We ran HSE on WMo3Se6Te2 [Cm] and found that its calculated widest gap near the Fermi level is 1.253 eV and its calculated gap between filled and empty levels is 1.253 eV. When the (100) surface of Ag8In [I4/mmm] (17.3 Å film) is calculated with HSEsol, the work function is 4.14 eV. When a neutral vacancy on the Ni sublattice (V_Ni) in Mo3Ni [Pm-3n] (32-atom cell, Mo-rich) is calculated with r²SCAN, the defect formation energy is 3.01 eV. When neutral interstitial H (H_i) in CaY2Ag6 [P6/mmm] (27-atom cell) is calculated with vdW-DF-cx, the density of states within about 0.4 eV of the Fermi level is 0.562 states/eV per atom. We ran GGA-PBEsol on the (010) face of Sc2InN3 [Pmmn] (9.1 Å film) and found that its calculated band gap is 1.02 eV. When a neutral Al vacancy (5-fold site) in CaPtAuAl2 [P4/nmm] (30-atom cell, from the pure elements) is calculated with HSE (remark: doubtful: it includes the strain energy of another functional's geometry), the defect formation energy is 1.31 eV. When Cl incorporated on the Ge sublattice (Cl_Ge) in cubic antiperovskite Ca3GeO [Pm-3m] (1 in 8) is calculated with GGA-PBEsol (remark: doubtful: it includes the strain energy of another functional's geometry), the substitution energy is 0.68 eV. When a neutral Ba interstitial in Ba2IrO6 [Fm-3m] (72-atom cell) is calculated with r²SCAN, the largest shift of a host atom is 1.319 Å. We ran r²SCAN on the (110) face of Ti2TaMn3 [P4/mmm] (6.3 Å film) (remark: doubtful) and found that its work function is 4.64 eV. We ran HSE12s on a (101) film of Ra2TeH2 (about 8 Å thick (on the ordered crystal's own axes)) and found that its ionization energy is 2.98 eV. We ran r²SCAN on ordered Sn0.4375Si0.5625 [Pmm2] and found that its lattice constant a is 4.186 Å, its lattice constant b is 4.188 Å and its lattice constant c is 23.84 Å. When a neutral vacancy on the Nb sublattice (V_Nb) (14-fold site) in Nb3Ru4Ga [R-3m] (32-atom cell) is calculated with r²SCAN (remark: doubtful: the result may have an error that comes from the set-up or the analysis), the mean outward shift of the defect site's first shell of neighbours is -0.026 Å. When the (10-11) surface of Ti7Cr6 [R-3m] (12.3 Å film) is calculated with GGA-PBEsol, the work function is 3.86 eV. When AuHf [P4/nmm] is calculated with PET-MAD-S 1.6 (machine-learned potential), the volume is 19.3 Å³/atom. We ran r²SCAN on C substituting for B in CaYB2O6 [R-3] (1 in 8) and found that its density of states within about 0.4 eV of the Fermi level is 0.458 states/eV per atom. We ran GGA-PBEsol on Re substituting for Pd in PdTe2 [P-3m1] (1 in 9) and found that its substitution energy is 2.08 eV. When the (010) face of Ir6Zn5Ge [Cmmm] (19.1 Å film) is calculated with HSE, the work function is 4.88 eV. When the (100) face of AgPS [Pnma] (5.9 Å film) is calculated with MS-B86bl, the electron affinity is 4.29 eV. We ran GGA-PBEsol on GaAl7Sb2As6 [Pmm2] and found that its energy of formation is -0.30 eV/atom. We ran HSE on V8Mo3WNi4 [I4/mmm] and found that its calculated band gap is 0.00 eV. We ran PBEsol+DMFT on the (100) face of MgVGe [P4/nmm] (3.8 Å film) and found that its largest lasting moment of a d shell in the paramagnet is 1.073 μB, its largest instantaneous moment of a d shell is 2.186 μB and its mass enhancement of the quasiparticles is 1.863. We ran GGA-PBEsol on Zn3SSeTe [Imm2] (remark: without LO-TO splitting) and found that its top optical phonon is 279 cm-1. We ran HSE on α-Na2CO3 and found that its lattice constant a is 5.218 Å, its lattice constant c is 6.281 Å, its density is 2.377 g/cm³, its mean distance to the nearest neighbour is 1.680 Å and its mean distance from Na to its 6 nearest neighbours is 2.478 Å. Experiment gives it a = 5.22, c = 6.75 Å (α, Na2SO4(I) type, high-temperature hexagonal phase). Experiment gives Na2CO3 (C2/m) a density of 2532 kg/m³ (293 K). When Cr substituting for Si (site 2 of 2) in Y2Si2O7 [P21/m] (1 in 8) is calculated with r²SCAN (remark: doubtful: two programs disagree under PBEsol), the largest spin moment on one atom is 1.587 μB.